Computed values

Crystal	Symmetry	Method	Result
Y3ScSn2C	Immm	r2SCAN meta-GGA	states at the Fermi level 0.056 per eV per atom
Ta3TeI7	P3m1	r2SCAN+rVV10	electrons per atom (filled shells, Ta 5d) 4.0; band centre from the valence band top (filled shells, Ta 5d) -2.23 eV; electrons per atom (filled shells, Te 5s) 1.8; band centre from the valence band top (filled shells, Te 5s) -11.01 eV; electrons per atom (filled shells, Te 5p) 4.1; band centre from the valence band top (filled shells, Te 5p) -2.68 eV
Pd2Ge3	Pnma	r2SCAN meta-GGA	interband ε2 (0.5 eV) 61; interband ε2 (0.75 eV) 48; interband ε2 (1 eV) 46; interband ε2 (1.25 eV) 38; interband ε2 (1.5 eV) 35; interband ε2 (2 eV) 28
RhPt3Cu	P21/m	r2SCAN meta-GGA	nearest neighbours (Rh–Pt) 2.64 Å; nearest neighbours (Pt–Cu) 2.66 Å; nearest neighbours (Pt–Pt) 2.71 Å
Sc6MgRh5	Immm	r2SCAN meta-GGA	calculated band gap 0.0 eV
Rb2Y4Cu4S9	C2/m	r2SCAN shifted to the HSE06 gap	refractive index at long wavelengths 2.46; electronic permittivity 6.03; refractive index at 589 nm 2.65; birefringence at long wavelengths 0.112; birefringence at 589 nm 0.163; onset of direct absorption at 1 per μm 2.94 eV
CrTa2O5N	P1	r2SCAN+U	distance to the next valence band of its spin 0.31 eV
Li16Nb2ON8	R-3	HSE06 hybrid DFT	calculated band gap 4.5 eV